PBE+D3(BJ) run on ilmenite-type SnCaO3, at 12 GPa (remark: doubtful) finished: hole mass (harmonic mean over directions) = 2.048 m_e
PBEsol run on ScInAlN3 in C2/m (remark: doubtful) finished: hole mass (harmonic mean over directions) = 0.526 m_e
r2SCAN run on delafossite AgTaN2 in R-3m, +1% biaxial strain in the (11-20) plane finished: hole mass (harmonic mean over directions) = 0.351 m_e, energy relative to the unstrained cell = 3.424 meV/atom, mean in-plane stress, positive in tension = 4.248 GPa
PBEsol run on β-K2SO4-type Ba2SiO4, at 3 GPa (remark: doubtful) finished: hole mass (harmonic mean over directions) = 2.432 m_e
r2SCAN run on In8P7As in Cm, no. 8, -3% biaxial strain in the (010) plane finished: hole mass (harmonic mean over directions) = 0.185 m_e, energy relative to the unstrained cell = 20.04 meV/atom, mean in-plane stress, positive in tension = -4.114 GPa
PBEsol run on NaBiTe2 in I41/amd (remark: doubtful) finished: hole mass (harmonic mean over directions) = 0.666 m_e
LDA run on AlYBN3 in P3m1, no. 156 finished: hole mass (harmonic mean over directions) = 0.835 m_e
PBE run on cubic perovskite MgCsF3, +3% uniaxial strain along [111] finished: hole mass (harmonic mean over directions) = 1.436 m_e, energy relative to the unstrained cell = 4.624 meV/atom, uniaxial stress, positive in tension = 3.157 GPa
LDA run on wurtzite ZnO, +2% uniaxial strain along [1-100] finished: hole mass (harmonic mean over directions) = 0.452 m_e, energy relative to the unstrained cell = 1.693 meV/atom, uniaxial stress, positive in tension = 2.502 GPa; vs observed: unstrained ZnO (wurtzite, P63mc): hole mass = 0.58 m_e
mBJ run on Cd2ZnTe3 in Cm, +1% uniaxial strain along [001] finished: hole mass (harmonic mean over directions) = 0.323 m_e
PBEsol run on Hf3N4 in I-43d, no. 220 finished: hole mass (harmonic mean over directions) = 1.259 m_e
PBE run on Sn4CdZnO6 in Cm, no. 8, +0.75% biaxial strain in the (010) plane finished: hole mass (harmonic mean over directions) = 1.627 m_e, energy relative to the unstrained cell = 0.523 meV/atom, mean in-plane stress, positive in tension = 0.750 GPa